First-principles data

formula  symmetry  case  theory  remark  formation energy E_f [eV]
Mg14NiSn  Amm2  neutral point defect V_Mg (site 1 of 7), 32-site supercell, all Δμ = 0 relative to the elemental phases  BLYP  doubtful: it includes the strain energy of another functional's geometry  0.43
MoPd9Ag2  P4/mmm  neutral Pd vacancy (site 2 of 4), 24-atom cell, from the pure elements  optB88-vdW  doubtful: it includes the strain energy of another functional's geometry  1.03
Y8SbAs3Te4  R-3m  neutral point defect Sb_Y (next to 3 As and 3 Te), 32-site supercell, all Δμ = 0 relative to the elemental phases  r²SCAN  -  3.82
LaAu2Ge2  P4/nmm  neutral point defect La_Au (5-fold site), 30-site supercell, all Δμ = 0 relative to the elemental phases  HSE06  doubtful: it includes the strain energy of another functional's geometry  1.94
VW4O12  I4/mmm  neutral point defect B_i, 34-site supercell, all Δμ = 0 relative to the elemental phases  PBEsol  -  5.51
TiW2NbSe8  P-6m2  neutral W vacancy, 36-atom cell, from the pure elements  PET-MAD-S 1.6 (machine-learned potential)  doubtful: it includes the strain energy of another functional's geometry  4.18
KTaO3  Cmmm  neutral Ta vacancy, 40-atom cell, from the pure elements  r²SCAN  -  14.76
Ca3La3Pd4  C2  neutral point defect V_La (site 1 of 2), 30-site supercell, all Δμ = 0 relative to the elemental phases  r²SCAN  -  2.39
ZrSnS3Se  Imm2  neutral point defect V_Se, 24-site supercell, all Δμ = 0 relative to the elemental phases  AM05  doubtful: it includes the strain energy of another functional's geometry  1.35
HgZn5Te6  P-4m2  neutral Zn vacancy (site 2 of 3), 24-atom cell, from the pure elements  PBEsol  -  2.31
Sc3ZnAl3Ge2  P31m  neutral Sc interstitial, 27-atom cell, from the pure elements  PBEsol  -  3.48
Mo2VSe2Te4  P3m1  neutral point defect v_Se (site 2 of 2), 36-site supercell, all Δμ = 0 relative to the elemental phases  rMS-RPBEl  doubtful: it includes the strain energy of another functional's geometry  1.34
In2GaP3  P21  neutral P interstitial, 24-atom cell, from the pure elements  rMS-RPBEl  doubtful: it includes the strain energy of another functional's geometry  3.31
TiNbMo14  Cmmm  neutral Mo vacancy (site 1 of 6), 32-atom cell, from the pure elements  r²SCAN  -  3.89
Au3In4  C2/m  neutral Au vacancy (next to 1 Au and 7 In), 28-atom cell, Au-rich  PBEsol  -  1.16
YIn6GaN8  P-42m  neutral point defect Li_i, 32-site supercell, all Δμ = 0 relative to the elemental phases  MACE-MPA-0 (machine-learned potential)  -  -0.10
Ga2Al3P5  I-4m2  neutral point defect O_i, 50-site supercell, all Δμ = 0 relative to the elemental phases  PBEsol  -  -1.95
Y5IrZn4  P4/mmm  neutral point defect Zn_Y (site 3 of 3), 40-site supercell, all Δμ = 0 relative to the elemental phases  r²SCAN+SOC  doubtful: it includes the strain energy of another functional's geometry  1.61
La2RhNi8Al  Cmmm  neutral La vacancy, 36-atom cell, from the pure elements  PET-OMat-S (machine-learned potential)  -  4.41
IrRhIn2  P4/mmm  neutral Rh vacancy, 32-atom cell, from the pure elements  PBEsol  -  0.49
V6MoAl  Pm-3  neutral Al vacancy, 32-atom cell, from the pure elements  r²SCAN  -  4.42
Li2NiCuO4  P2/m  neutral point defect V_O (3-fold site), 32-site supercell, all Δμ = 0 relative to the elemental phases  HSE06  doubtful: it includes the strain energy of another functional's geometry  -0.04
CaSO4  I41/a  neutral Ca vacancy, 24-atom cell, from the pure elements  r²SCAN  -  11.38
Sc8CN3S3  R-3m  neutral point defect V_S, 30-site supercell, all Δμ = 0 relative to the elemental phases  r²SCAN+D3(BJ)  doubtful: it includes the strain energy of another functional's geometry  4.75